Computed values

Ba1 Sb1 Sr1 (P4/nmm, no. 129) by DFT-r2SCAN (remark: without LO-TO splitting) → highest phonon wavenumber at q = 0 (without LO–TO splitting) 134 cm⁻¹
Be1 Cd3 S2 Te2 (R3m, no. 160) by DFT-PBEsol (remark: without LO-TO splitting) → highest phonon wavenumber at q = 0 (without LO–TO splitting) 574 cm⁻¹